Computed values

HSEsol predicts that the (100) surface of InAlS2 (C2) (10.0 Å film) has an ionization energy of 5.05 eV.

LDA gives Al$_{2}$WO$_{6}$(11-20) (P-31m) (9.5 Å film) an ionization energy of 7.81 eV.

LDA predicts that a sheet of PbBi2Po4 (R-3m) (1 layer) has an ionization energy of 4.74 eV.

r2SCAN gives CoOsF$_{6}$(11-20) (R-3) (13.0 Å film) an ionization energy of 6.68 eV.

r2SCAN gives Ga$_{3}$Al$_{2}$As$_{5}$(1 0 0) (I-4m2) (4.0 Å film) an ionization energy of 5.65 eV.

HSE06 predicts that KVCl$_{6}$(1 1 0) (F-43m) (6.8 Å film) has an ionization energy of 8.02 eV.

r²SCAN+rVV10 gives Sr$_{2}$Zn$_{2}$GeSn(11-20) (P-6m2) (8.9 Å film) an ionization energy of 3.60 eV.

rVV10 predicts that a sheet of 1T-PdSe$_{2}$ (1 layer) has an ionization energy of 5.58 eV.

LDA gives the (11-20) surface of KLaS2 (R-3m) (6.4 Å film) an ionization energy of 4.26 eV.

TM predicts that a (010) film of CsRbTlBi (about 9 Å thick (on the ordered crystal's own axes), with Na for the outermost Rb) has an ionization energy of 2.14 eV.

HSE06 gives SrZnSb$_{2}$(1 0 0) (I4/mmm) (8.7 Å film) an ionization energy of 3.91 eV.

HSE06 gives Cu$_{2}$CoBr$_{4}$(1 0 1) (I-42m) (9.9 Å film) an ionization energy of 6.61 eV.

LDA gives TlCdInBr$_{6}$(11-20) (P312) (7.0 Å film) an ionization energy of 7.22 eV.

HSE06 predicts that a sheet of In4Se3S (remark: doubtful) has an ionization energy of 6.60 eV.

HSE06 predicts that FrCuO$_{2}$(1 0 0) (Cmcm) (5.5 Å film) has an ionization energy of 4.18 eV.

HSE06 gives Sc$_{2}$PBi(11-20) (P6$_{3}$/mmc) (3.8 Å film) an ionization energy of 5.84 eV.

HSEsol predicts that BaSrCdAs$_{2}$(1 0 0) (Cmc2$_{1}$) (4.5 Å film) has an ionization energy of 2.92 eV.

sX-LDA predicts that a sheet of SnGeS$_{3}$ (P2$_{1}$/c) (2 layers) has an ionization energy of 5.94 eV.

PBEsol predicts that the (010) surface of Ti2HgBr4 (C2/m) (5.2 Å film) has an ionization energy of 4.02 eV.

LDA predicts that Sc$_{2}$S$_{3}$(0 0 1) (Fddd) (21.8 Å film) has an ionization energy of 5.62 eV.

PBEsol predicts that Hg$_{5}$S$_{2}$Se$_{2}$Te(1 0 0) (I-4m2) (6.5 Å film) has an ionization energy of 5.08 eV.

HSE06 predicts that BeZn$_{4}$S$_{5}$(1 0 0) (I-4m2) (3.7 Å film) has an ionization energy of 6.70 eV.

r²SCAN+D3(BJ)-ATM predicts that CuIn$_{2}$Se$_{3}$Cl(0 1 0) (Cm) (4.1 Å film) has an ionization energy of 5.46 eV.

HSE06 gives a (10-10) film of Mn$_{2}$AlO$_{6}$ (about 8 Å thick (on the ordered crystal's own axes), with Cr for the outermost Mn) (remark: doubtful) an ionization energy of 8.91 eV.